{"formula": "AbC AcB-stacked SnSSe on SnSe2, with SnSSe ordered S-Sn-Se from the bottom", "case": "stacking sequence read from the bottom up, capital letters denote anions, lattice-matched by strain", "xc": "r²SCAN+rVV10", "remark": "not checked against measurements", "valence band maximum relative to the vacuum above (at 0.24 of the way from Γ to M) [eV]": -5.981, "share of the valence band maximum on layer 1 from the bottom [%]": 100, "share of the valence band maximum on layer 2 from the bottom [%]": 0.00, "conduction band minimum relative to the vacuum above (at M) [eV]": -5.167, "share of the conduction band minimum on layer 1 from the bottom [%]": 10, "share of the conduction band minimum on layer 2 from the bottom [%]": 90}
{"formula": "6-layer WSe2 film with stacking AbA BcB AbA CaC BcB CaC, lettered from the bottom", "case": "stacking order: bottom → top, anions: uppercase", "xc": "rev-vdW-DF2 with spin-orbit coupling", "remark": "not checked against measurements", "valence band maximum relative to the vacuum above (at Γ) [eV]": -4.968, "share of the valence band maximum on layer 1 from the bottom [%]": 11, "share of the valence band maximum on layer 2 from the bottom [%]": 44, "share of the valence band maximum on layer 3 from the bottom [%]": 34, "share of the valence band maximum on layer 4 from the bottom [%]": 10, "share of the valence band maximum on layer 5 from the bottom [%]": 2}
{"formula": "bilayer of GaSe-type GaInS2 (S-In-Ga-S from the bottom) on GaSe in AbbA CbbC stacking", "case": "stacking sequence read from the bottom up, capital letters denote anions, lattice-matched by strain", "xc": "rev-vdW-DF2", "remark": "not checked against measurements", "valence band maximum relative to the vacuum above [eV]": -5.643, "conduction band minimum relative to the vacuum above [eV]": -4.607}
{"formula": "3-layer stack of α-In2Se3-type In2S3 (fourfold side down) in AbBcA BcCaB CaAbC stacking", "case": "stacking order: bottom → top, anions: uppercase", "xc": "rev-vdW-DF2 with spin-orbit coupling", "remark": "not checked against measurements; rough, as the gap is nearly or fully closed", "valence band maximum relative to the vacuum above (at 0.29 of the way from Γ to M) [eV]": -7.190, "share of the valence band maximum on layer 1 from the bottom [%]": 0.00, "share of the valence band maximum on layer 2 from the bottom [%]": 0.00, "share of the valence band maximum on layer 3 from the bottom [%]": 100, "conduction band minimum relative to the vacuum above (at 0.11 of the way from Γ to K) [eV]": -7.231, "share of the conduction band minimum on layer 1 from the bottom [%]": 1}
{"formula": "AbC AbC parallel bilayer, CdI2-type ZnBr2 on ZrS2", "case": "stacking sequence read from the bottom up, capital letters denote anions, lattice-matched by strain", "xc": "optB86b-vdW", "remark": "not checked against measurements", "valence band maximum relative to the vacuum above [eV]": -6.524, "conduction band minimum relative to the vacuum above [eV]": -5.326}
{"formula": "stack of α-In2Se3 (fourfold side up), α-In2Se3 (fourfold side down) and α-In2Se3 (fourfold side down) (bottom to top) in AcBbA CaAbC BcCaB stacking", "case": "stacking order: bottom → top, anions: uppercase", "xc": "DFT-LDA", "remark": "not checked against measurements; rough, as the gap is nearly or fully closed", "valence band maximum relative to the vacuum above [eV]": -6.485, "conduction band minimum relative to the vacuum above [eV]": -6.564}
{"formula": "AbA BcB-stacked Janus bilayer WSSe (Se-W-S/S-W-Se)", "case": "in-plane lattice strained +2% along both axes, site letters run upward, cations lowercase and anions uppercase", "xc": "DFT-LDA", "remark": "not checked against measurements", "valence band maximum relative to the vacuum above [eV]": -4.620, "conduction band minimum relative to the vacuum above [eV]": -3.924}
{"formula": "6-layer stack of BN in Ab Bc Ab Bc Ca Bc stacking", "case": "stacking order: bottom → top, anions: uppercase", "xc": "r²SCAN+rVV10", "remark": "not checked against measurements", "valence band maximum relative to the vacuum above (at K) [eV]": -5.967, "share of the valence band maximum on layer 1 from the bottom [%]": 98, "share of the valence band maximum on layer 2 from the bottom [%]": 0.00, "share of the valence band maximum on layer 3 from the bottom [%]": 2, "share of the valence band maximum on layer 4 from the bottom [%]": 0.00, "share of the valence band maximum on layer 5 from the bottom [%]": 0.00}
{"formula": "a parallel bilayer of GaSe-type AlS on HfS2 in AbC BccB stacking", "case": "sites lettered from the bottom, anions in capitals, strained to a common lattice", "xc": "rev-vdW-DF2 with spin-orbit coupling", "remark": "not checked against measurements", "valence band maximum relative to the vacuum above (at 0.30 of the way from Γ to K) [eV]": -6.306, "share of the valence band maximum on layer 1 from the bottom [%]": 14, "share of the valence band maximum on layer 2 from the bottom [%]": 86, "conduction band minimum relative to the vacuum above (at M) [eV]": -5.356, "share of the conduction band minimum on layer 1 from the bottom [%]": 100, "share of the conduction band minimum on layer 2 from the bottom [%]": 0.00}
{"formula": "a 3-layer stack of α-In2Se3-type Ga2Se3 (fourfold side down) in AbBcA BaAcB AbBcA stacking", "case": "sites lettered from the bottom, anions in capitals", "xc": "r²SCAN+rVV10", "remark": "not checked against measurements; rough, as the gap is nearly or fully closed", "valence band maximum relative to the vacuum above (at 0.32 of the way from Γ to M) [eV]": -6.375, "share of the valence band maximum on layer 1 from the bottom [%]": 0.00, "share of the valence band maximum on layer 2 from the bottom [%]": 0.00, "share of the valence band maximum on layer 3 from the bottom [%]": 100, "conduction band minimum relative to the vacuum above (at M) [eV]": -6.354, "share of the conduction band minimum on layer 1 from the bottom [%]": 95}
{"formula": "bilayer of α-In2Se3-type In2Te3 (fourfold side up) on α-In2Se3-type In2Te3 (fourfold side down) in AbBcA BcAaB stacking", "case": "stacking order: bottom → top, anions: uppercase", "xc": "HSE06 on r²SCAN+rVV10 geometries", "remark": "not checked against measurements; a layer's own planes slip at some shifts, so it may keep its form only by symmetry", "valence band maximum relative to the vacuum above (at 0.33 of the way from Γ to M) [eV]": -4.879, "share of the valence band maximum on layer 1 from the bottom [%]": 50, "share of the valence band maximum on layer 2 from the bottom [%]": 50, "conduction band minimum relative to the vacuum above (at Γ) [eV]": -3.808, "share of the conduction band minimum on layer 1 from the bottom [%]": 50, "share of the conduction band minimum on layer 2 from the bottom [%]": 50}
{"formula": "SnS-type SnGeSeTe monolayer with an upper Ge–Se sublayer and a lower Sn–Te sublayer", "case": "polar input structure, geometry optimized", "xc": "r²SCAN+rVV10", "remark": "not checked against measurements; another form is lower than the polar one", "valence band maximum relative to the vacuum above (at 0.80 of the way from Γ to X) [eV]": -4.756, "conduction band minimum relative to the vacuum above (at Y) [eV]": -3.766}
{"formula": "parallel CdI2-type PbBr2 bilayer, AbC AbC stacking (sites lettered from the bottom, anions in capitals)", "case": "stacking order: bottom → top, anions: uppercase", "xc": "rev-vdW-DF2", "remark": "not checked against measurements", "valence band maximum relative to the vacuum above [eV]": -7.058, "conduction band minimum relative to the vacuum above [eV]": -4.468}
{"formula": "a bilayer of HfSSe (Se-Hf-S from the bottom) on GaSe in AbbA CaB stacking", "case": "sites lettered from the bottom, anions in capitals, strained to a common lattice", "xc": "rev-vdW-DF2", "remark": "not checked against measurements", "valence band maximum relative to the vacuum above [eV]": -5.848, "conduction band minimum relative to the vacuum above [eV]": -5.134}
{"formula": "bilayer of GaSe-type Ga2SeTe (Te-Ga-Ga-Se from the bottom) on ZrSe2 in AbC BccB stacking", "case": "stacking sequence read from the bottom up, capital letters denote anions, lattice-matched by strain", "xc": "optB86b-vdW", "remark": "not checked against measurements; rough, as the gap is nearly or fully closed", "valence band maximum relative to the vacuum above [eV]": -5.232, "conduction band minimum relative to the vacuum above [eV]": -5.247}
{"formula": "antiparallel-stacked heterobilayer of CdCl2 atop GaSe with the stacking sequence AbbA BaC", "case": "stacking sequence read from the bottom up, capital letters denote anions, lattice-matched by strain", "xc": "rev-vdW-DF2", "remark": "not checked against measurements", "valence band maximum relative to the vacuum above [eV]": -5.946, "conduction band minimum relative to the vacuum above [eV]": -4.375}
{"formula": "antiparallel CdCl2/SnSe2 heterobilayer with AbC BaC stacking (CdCl2 on top)", "case": "stacking sequence read from the bottom up, capital letters denote anions, lattice-matched by strain", "xc": "DFT-LDA", "remark": "not checked against measurements", "valence band maximum relative to the vacuum above [eV]": -6.000, "conduction band minimum relative to the vacuum above [eV]": -5.338}
{"formula": "a bilayer of SnSSe (S-Sn-Se from the bottom) on SnS2 in AbC AcB stacking", "case": "sites lettered from the bottom, anions in capitals, strained to a common lattice", "xc": "DFT-LDA", "remark": "not checked against measurements", "valence band maximum relative to the vacuum above [eV]": -6.009, "conduction band minimum relative to the vacuum above [eV]": -5.345}
{"formula": "6L WS2 stack with AbA BcB AbA CaC AbA BcB stacking", "case": "stacking order: bottom → top, anions: uppercase", "xc": "DFT-LDA", "remark": "not checked against measurements", "valence band maximum relative to the vacuum above [eV]": -5.332, "conduction band minimum relative to the vacuum above [eV]": -4.418}
{"formula": "PtSSe on PtSe2 with the Se plane at the interface (Se-Pt-S upward), AbC AbC stacking", "case": "stacking sequence read from the bottom up, capital letters denote anions, lattice-matched by strain", "xc": "DFT-LDA", "remark": "not checked against measurements", "valence band maximum relative to the vacuum above [eV]": -5.667, "conduction band minimum relative to the vacuum above [eV]": -5.360}
{"formula": "ZrS2 monolayer on a polar CuGaP2Se6 monolayer", "case": "√3×√3/1×1 supercell, twist angle 30°, polar layer strained to match, its polarization pointing toward ZrS2, which is on its Cu side", "xc": "r²SCAN+rVV10", "remark": "not checked against measurements", "valence band maximum relative to the vacuum above (at Γ in the supercell's folded zone) [eV]": -5.803, "share of the valence band maximum on layer 1 from the bottom [%]": 100, "share of the valence band maximum on layer 2 from the bottom [%]": 0.00, "conduction band minimum relative to the vacuum above (at M in the supercell's folded zone) [eV]": -5.290, "share of the conduction band minimum on layer 1 from the bottom [%]": 2, "share of the conduction band minimum on layer 2 from the bottom [%]": 98}
{"formula": "5-layer stack of H-MoTe2 in AbA CaC BcB CaC AbA stacking", "case": "stacking order: bottom → top, anions: uppercase", "xc": "rev-vdW-DF2 with spin-orbit coupling", "remark": "not checked against measurements", "valence band maximum relative to the vacuum above (at K) [eV]": -4.956, "share of the valence band maximum on layer 1 from the bottom [%]": 49, "share of the valence band maximum on layer 2 from the bottom [%]": 1, "share of the valence band maximum on layer 3 from the bottom [%]": 0.00, "share of the valence band maximum on layer 4 from the bottom [%]": 1, "share of the valence band maximum on layer 5 from the bottom [%]": 49}
{"formula": "bilayer of GaSe-type GaInS2 (S-Ga-In-S from the bottom) on ZrS2 in AbC AccA stacking", "case": "stacking sequence read from the bottom up, capital letters denote anions, lattice-matched by strain", "xc": "r²SCAN+rVV10", "remark": "not checked against measurements", "valence band maximum relative to the vacuum above (at 0.21 of the way from Γ to K) [eV]": -6.771, "share of the valence band maximum on layer 1 from the bottom [%]": 12, "share of the valence band maximum on layer 2 from the bottom [%]": 88, "conduction band minimum relative to the vacuum above (at M) [eV]": -5.684, "share of the conduction band minimum on layer 1 from the bottom [%]": 99, "share of the conduction band minimum on layer 2 from the bottom [%]": 1}
{"formula": "AbC/BcA-stacked PtSSe over HfS2 (S, Pt and Se planes from the bottom up)", "case": "stacking sequence read from the bottom up, capital letters denote anions, lattice-matched by strain", "xc": "r²SCAN+rVV10", "remark": "not checked against measurements", "valence band maximum relative to the vacuum above (at 0.25 of the way from Γ to K) [eV]": -5.712, "share of the valence band maximum on layer 1 from the bottom [%]": 18, "share of the valence band maximum on layer 2 from the bottom [%]": 82, "conduction band minimum relative to the vacuum above (at M) [eV]": -4.436, "share of the conduction band minimum on layer 1 from the bottom [%]": 99, "share of the conduction band minimum on layer 2 from the bottom [%]": 1}